Calculated properties

hexagonal LuIr3B2 (11-21) in P6/mmm, No. 191, Ir-terminated, with LuIr2B2 beneath by r²SCAN => electron work function 4.82 eV
trigonal Li2HfF6 in P-31m, No. 162, H_i center, Δμ at the growth limit of lowest defect ΔHf by r2SCAN with HSE06 band edges => midgap formation energy 1.13 eV
tetragonal CaLa2Se4 (100) in I-42d, No. 122, terminated by half a layer of Ca, with 2 Se beneath by r2SCAN+rVV10 => Ca surface-atom displacement along the outward normal, referenced to the slab center -0.36 Å
tetragonal Hf2Pt2InSb (001) in I-42d, No. 122, Hf2InSb-terminated, with 2 Pt beneath, from the bulk band edges by HSE06 => electron affinity 3.33 eV